hexagonal TaSi<sub>2</sub>, (20-21) surface plane
functional: DFT (r2SCAN)
surface energy: 2.32 J/m2